DFT results

elementary step CH3CH(C)NC(CH3)N* + * → CH3C(N)N* + CH3CHC* on Co(0001)
functional: optB88-vdW//rev-vdW-DF2
remark: not checked against measurements
ΔE_rxn (species adsorbed separately): -0.10 eV

ZrHfO4 in Pc, monoclinic, Zr-site vacancy (VZr), net spin 1 μB at charge -1 and 0 μB at charge -2
functional: HSE06
remark: the carrier changes its orbital on the way; such barriers missed their lab check, and real ones can be far lower
classical electron-capture energy barrier from the crossing of the configuration-coordinate curves, initial charge -1: 0.87 eV
electron capture barrier from Marcus theory (initial charge state -1): 0.81 eV

gas-phase reaction BiH2(iBu) → BiH + isobutane
functional: ωB97M-V//PBE0-D3(BJ)
remark: not checked against measurements; spin-orbit coupling is treated only roughly
reaction enthalpy ΔHr at T = 298 K: -27.3 kJ/mol
ΔG_rxn at 298 K and 1 bar: -64 kJ/mol
ΔG_rxn at 500 K and 1 bar: -90 kJ/mol
ΔG_rxn at 700 K and 1 bar: -115 kJ/mol

the aqueous cleavage of the Si-H bond of Si(GeH3)3-H (a cluster model of SiGe) by F⁻, 3 further explicit waters, etchant at 1 mol/L, associative path
functional: PBE0-D3(BJ)/SMD//B3LYP-D4
remark: this method missed its lab check
Gibbs energy of activation at 25 °C taken as the largest increase from the reactants or any preceding minimum: 121.2 kJ/mol
log10(k_Eyring/s⁻¹) per bond at 25 °C with 1 mol/L etchant: -8.4

oxygen vacancy near the a-Al2O3/a-InGa3Zn2O8 interface, 1.1 Å into the amorphous InGa3Zn2O8 from interface 1, total charge +2, reaction: H in the O vacancy + H on a nearby anion → the vacancy + H2
functional: HSE06
remark: one path at one site in one model; the reactants have a lower arrangement; not checked against measurements
Ea,fwd: 1.20 eV
reaction energy: 0.58 eV

free pair of neutral mercury and lead atoms, lowest electronic state found, spin-unrestricted
functional: scalar-relativistic Hartree-Fock
remark: unlike r2SCAN's
difference between the numbers of majority- and minority-spin electrons at 0.6 Å: 4

the gas-phase reaction SiMe3(iPr) → SiHMe3 + propene
functional: transition-state theory on ωB97M-V//PBE0-D3(BJ)
remark: not checked against measurements
decadic logarithm of k∞ in s⁻¹ at a temperature of 200 °C: -28.4
decadic logarithm of k∞ in s⁻¹ at a temperature of 300 °C: -21.2
decadic logarithm of k∞ in s⁻¹ at a temperature of 400 °C: -16.1

amorphous Al2O3 surface with OH at an areal density of 7.2 nm⁻², surface Al atom (bonded to 4 O, and to O of the adsorbate; 1.7 Å below the adsorbate-free surface's top heavy atom) beside reacted HCOOH (split into CHO2 (on Al) and H (on O)), coverage 0.90 per nm²
functional: HSE06 ΔSCF on r2SCAN+rVV10 geometries
remark: one small patch, and a learned potential made the glass; the surface is metastable, as it has a lower form; other products may be lower
ΔEB(Al 2p3/2) relative to the substrate line: 0.60 eV

Al(dmap)I2 adsorbed on Al-terminated θ-CuAl2(001), dmap: 1-dimethylamino-2-propoxide
functional: optB88-vdW//rev-vdW-DF2
remark: the same calculation in rev-vdW-DF2 missed its lab check on binding energies; some starts fell apart, so it may be short-lived
adsorption Gibbs free energy ΔG_ads(T, p) at T = 200 °C and p = 10 Pa, harmonic approximation: -0.81 eV
adsorption Gibbs free energy ΔG_ads(T, p) at T = 300 °C and p = 10 Pa, harmonic approximation: -0.52 eV
adsorption Gibbs free energy ΔG_ads(T, p) at T = 400 °C and p = 10 Pa, harmonic approximation: -0.23 eV

aqueous conversion of [Co(H3SiO4)2(H2O)4] (octahedral, quartet, ligand bound by 2 O, protonated at O ×6) to [Co(H3SiO4)2(H2O)3] (trigonal bipyramidal, quartet, ligand bound by 2 O, protonated at O ×6), balanced by liquid water; ligand, in any protonation state: silicate
functional: PBE0-D3(BJ)/SMD//B3LYP-D4 with no outer waters
remark: not checked against measurements
ΔG° at 25 °C: -4.1 kJ/mol

α-quartz SiO2(0001) with 9.7 geminal silanols per nm², C atom (in C8H25N4Zr; bonded to 3 H and N; one of 8 alike) of reacted Zr(NMe2)4 (turned into C8H25N4Zr (with H from the slab, on O)), coverage 0.70 per nm²
functional: HSE06 ΔSCF on r2SCAN+rVV10 geometries
remark: its lab check passed, but had no case like this; other products may be lower
C 1s BE (vs. E_vac of the adsorbate-free surface, one-point calibration to experiment): 290.70 eV

CH2CF2/Ir(111)
functional: r2SCAN+rVV10//rev-vdW-DF2
remark: the same calculation in rev-vdW-DF2 missed its lab check
adsorption energy, with more negative values meaning stronger binding: -1.72 eV
formation energy referenced to gas-phase CH4, HF and H2: 2.33 eV

polar orthorhombic (Pca21) Hf0.5Zr0.5O2 with Ga on 6.25% of the cation sites and compensating vacancies on 1.56% of the O sites, stress-free, one quasi-random Hf15Zr15Ga2O63 cell, uniform polarization reversal with oxygen crossing the cation planes, through Pbcm
functional: LDA
remark: not checked against measurements
transition-state energy for polarization switching, relative to the initial polar state: 136.1 meV per formula unit
ΔE(reversed − initial), same dopant site occupancy: 7.2 meV per formula unit
half the switched polarization along c: 70.5 μC/cm²

Ni2VAl in Fm-3m, r2SCAN structure
functional: r2SCAN + Boltzmann transport with a constant mean free path
remark: this method missed its lab check; the lattice has imaginary phonons at 295 K in one or more functionals
apparent Hall density at T = 295 K based on the magnitude of the average RH: 2.73 ×10²² cm⁻³
μH(295 K) per nm of mean free path: 2.05 cm² V⁻¹ s⁻¹

aqueous oxidation of the Si-Si bond of Si(GeH3)2(OH)-SiH3 (a cluster model of SiGe) by HO2⁻, 3 further explicit waters, etchant at 1 mol/L, multistep oxidation
functional: r2SCAN-D4/SMD//B3LYP-D4
remark: this method missed its lab check
ΔG of the reactant complex vs. separated reactants (25 °C): -22.3 kJ/mol
G_rel of the 1st TS (forming Si–O bond, 25 °C, zero at separated reactants): 18.9 kJ/mol
G_rel of the intermediate (adduct, 25 °C, separated reactants as reference): -6.0 kJ/mol
Gibbs energy at 25 °C of the 2nd TS (forming bond Si–O, breaking bonds Si–Si and O–O, 2 hydrogen transfers) minus that of the separated reactants: -7.8 kJ/mol
ΔG(separated reactants → product complex) at 25 °C: -524.2 kJ/mol

fluorinated wurtzite ZnO(10-10), with 11.9 F per nm², O atom (in ClMoO2; bonded to Mo) of reacted MoO2Cl2 (split into ClMoO2 (on F, O and Zn) and Cl (on Zn)), coverage 0.75 per nm²
functional: PBEsol ΔSCF on r2SCAN+rVV10 geometries
remark: its lab check passed, but had no case like this; the surface is metastable, as it has a lower form; other products may be lower; less sure, as electrons probably drifted into a level that the hole pulls down
O 1s BE (vs. E_vac of the adsorbate-free surface, one-point calibration to experiment): 537.80 eV
ΔEB(O 1s) relative to the substrate line: 0.61 eV

bare Ru(0001) as against amorphous SiO2 with 4.1 × 10¹⁴ OH/cm², initial uptake of bis(2,4-dimethylpentadienyl)ruthenium after the inhibitor acetic acid (100 Pa; a full layer wherever it stays), precursor at 10 Pa
functional: transition-state theory on optB88-vdW//r2SCAN+rVV10 (no better than guessing on published processes)
remark: r2SCAN+rVV10 missed its lab check on sticking probabilities; first steps on ideal surfaces, not a film's selectivity; one patch of a glass that a learned potential made; the slab has a lower form; this approach missed its lab check on selectivity; uptake on Ru(0001) is rough; uptake on SiO2 is rough
log10 of the Ru(0001)/SiO2 uptake rate ratio at 150 °C: -41.2

substitutional W impurity at a lattice site 3.7 Å beneath the (100) surface of Rh
functional: rev-vdW-DF2
remark: this method missed its lab check on pure metals
ΔE_sub (W from W(s), Rh to Rh(s)): -0.88 eV

amorphous InGaZnO4 (cooled at 270 K/ps), Ga atom (bonded to 5 O; 2.81 Å from the defect) at interstitial H (charge +1; as a hydroxyl; nearest metals In at 2.6 Å, In at 2.7 Å, In at 2.8 Å, Ga at 2.8 Å and Zn at 2.9 Å)
functional: LAK on r2SCAN geometries
remark: such values missed their lab check; a learned potential made the glass; includes a lasting rearrangement of the glass
gallium-71 quadrupolar coupling C_Q: -26.8 MHz

gaseous ZnMe(OMe), name: methoxo(methyl)zinc
functional: B2GP-PLYP-D3(BJ)//ωB97X-D3(BJ)
remark: not checked against measurements
vertical ionization energy: 9.55 eV
adiabatic ionization energy: 9.16 eV

pristine Pt(111), MoCl5 adsorbed on a full inhibitor layer of acetic acid (bound by AcOH → C2H3O2* + ½ H2; 7.2 per nm²), 1.67 nm² cell
functional: transition-state theory on r2SCAN+rVV10
remark: not checked against measurements; each molecule is taken to wait as the bound ion; the adsorbed precursor is ionized, so this holds only at about one per cell; with estimated vibrations
Arrhenius activation energy of molecular desorption at 400 °C: 1.40 eV
log10 of the attempt frequency for molecular desorption in s⁻¹ at 400 °C: 16.8
log10 of the rate constant for non-dissociative desorption in s⁻¹ at 250 °C: 3.4
log10 of the rate constant for non-dissociative desorption in s⁻¹ at 400 °C: 6.4
log10 of the rate constant for non-dissociative desorption in s⁻¹ at 550 °C: 8.3

aqueous conversion of [Hf(NH2O)(OH)(H2O)5]²⁺ (distorted dodecahedral, singlet, ligand bound by 1 O on N and 1 amine N) to [Hf(NH2OH)(OH)2(H2O)4]²⁺ (pentagonal bipyramidal, singlet, ligand bound by 1 O on N, protonated at amine N), balanced by liquid water; ligand, in any protonation state: hydroxylamine
functional: r2SCAN-D4/SMD//B3LYP-D4 with no outer waters
remark: not checked against measurements
ΔG° at 25 °C: -9.2 kJ/mol

the reaction Mo(CH2CHCH2)Cp(CO)2* → Mo(CH2CCH2)Cp(CO)2* + H* on Mo(321)
functional: r2SCAN+rVV10//rev-vdW-DF2
remark: the same calculation in rev-vdW-DF2 missed its lab check; the barrier may be too low, as DFT didn't follow the whole path; the barrier may be far too high, as the path may not begin at the reactant's lowest pose
forward activation barrier from the adsorbed reactant: 0.80 eV
transition-state level on the energy profile, with the gas-phase reactant as zero: -5.55 eV

gaseous MoO3⁺, doublet, cation of: molybdenum trioxide
functional: ωB97X-D3(BJ)
Mo partial atomic charge (Hirshfeld): 1.39 e
minimum Hirshfeld atomic charge q(O): -0.17 e
most positive oxygen Hirshfeld atomic charge: -0.06 e
Hirshfeld spin density on Mo: -0.09
lowest Hirshfeld atomic spin density among the O atoms: 0.08
maximum Hirshfeld atomic spin population for O: 0.93